Simulation summary

[r2SCAN with HSE06 band edges] pyrite PtP2, substitutional O on the P site (remark: further charges may be stable): unpaired electrons (charge +1) = 0.00, unpaired electrons (charge 0) = 1, unpaired electrons (charge -1) = 0.00
[r2SCAN with HSE06 band edges] HgCdO2 [#12], Hg-site vacancy (remark: The perfect crystal gains by a distortion that a defect or a carrier set off in another calculation, so it is probably unstable at 0 K, and these numbers are for the undistorted form): unpaired electrons (charge +2) = 2, unpaired electrons (charge +1) = 1, unpaired electrons (charge 0) = 0.00, unpaired electrons (charge -2) = 0.00
[r2SCAN with HSE06 band edges] SrY2O4 [#63], Sr antisite on the Y site (remark: further charges may be stable): unpaired electrons (charge 0) = 1, unpaired electrons (charge -1) = 0.00
[r2SCAN with HSE06 band edges] β-YF3, substitutional Mg on the Y site (remark: further charges may be stable): unpaired electrons (charge 0) = 1, unpaired electrons (charge -1) = 0.00
[r2SCAN with HSE06 band edges] Lu4Zr3O12 [P1], interstitial Lu (remark: further charges may be stable): unpaired electrons (charge +3) = 0.00, unpaired electrons (charge +2) = 1, unpaired electrons (charge +1) = 2, unpaired electrons (charge 0) = 1, unpaired electrons (charge -1) = 0.00, unpaired electrons (charge -3) = 0.00
[r2SCAN with HSE06 band edges] tetragonal ZrO2, substitutional Si on the Zr site: unpaired electrons (charge +4) = 0.00, unpaired electrons (charge +3) = 1, unpaired electrons (charge +2) = 0.00, unpaired electrons (charge 0) = 0.00
[r2SCAN with HSE06 band edges] RbLaW2O8 [#12], substitutional Zr on the La site (remark: further charges may be stable): unpaired electrons (charge +1) = 0.00, unpaired electrons (charge 0) = 1, unpaired electrons (charge -1) = 0.00
[r2SCAN with HSE06 band edges] chalcopyrite CuAlS2, Al self-interstitial: unpaired electrons (charge +3) = 0.00, unpaired electrons (charge +2) = 1, unpaired electrons (charge +1) = 0.00, unpaired electrons (charge 0) = 1, unpaired electrons (charge -1) = 0.00
[r2SCAN with HSE06 band edges] Ba4Sn3O10 [#139], Sn-site vacancy, Wyckoff site 2a, x = 0, y = 0, z = 0: unpaired electrons (charge +2) = 0.00, unpaired electrons (charge +1) = 1, unpaired electrons (charge 0) = 2, unpaired electrons (charge -3) = 1, unpaired electrons (charge -4) = 0.00
[r2SCAN with HSE06 band edges] Ca2ZrO4 [#55], Ca-site vacancy (remark: further charges may be stable): unpaired electrons (charge +2) = 0.00, unpaired electrons (charge -1) = 1, unpaired electrons (charge -2) = 0.00
[r2SCAN+rVV10 with HSE06 band edges] MgTe [#216], substitutional O on the Te site: unpaired electrons (charge +1) = 1, unpaired electrons (charge 0) = 0.00, unpaired electrons (charge -1) = 1
[r2SCAN+rVV10 with HSE06 band edges] tetragonal BiOCl [P4/nmm], C on O's site (remark: further charges may be stable): unpaired electrons (charge +4) = 0.00, unpaired electrons (charge +3) = 1, unpaired electrons (charge +2) = 0.00, unpaired electrons (charge -2) = 0.00
[r2SCAN with HSE06 band edges] CaZnOS [#186], substitutional N on the O site: unpaired electrons (charge +1) = 2, unpaired electrons (charge 0) = 1, unpaired electrons (charge -1) = 0.00
[r2SCAN with HSE06 band edges] Ba2PtZrO6 [Fm-3m], interstitial O (remark: further charges may be stable): unpaired electrons (charge 0) = 0.00, unpaired electrons (charge -1) = 1, unpaired electrons (charge -2) = 0.00
[r2SCAN with HSE06 band edges] double perovskite Sr2CaWO6 [#14], Ca-site vacancy: unpaired electrons (charge +4) = 0.00, unpaired electrons (charge +1) = 1, unpaired electrons (charge 0) = 0.00, unpaired electrons (charge -1) = 1, unpaired electrons (charge -2) = 0.00
[r2SCAN with HSE06 band edges] Ba2CaF6 [#71], substitutional La on the Ba site (remark: further charges may be stable): unpaired electrons (charge +1) = 0.00, unpaired electrons (charge 0) = 1